Simulation summary

formula, symmetry, system, functional, result
Mo2N, Pmmn, "(100) surface, 4.3 Å film", r2SCAN meta-GGA, electronic DOS in a window of about ±0.2 eV centered on the Fermi energy 0.540 states/eV per atom
MgScHf, -, "(100) film, about 8 Å thick", HSE12+SOC, calculated band-gap energy 0.00 eV